DFT results

rhombohedral Ti2VMoC4 (R-3m, No. 166), (01-18) slab | DFT-r2SCAN | work function 3.95 eV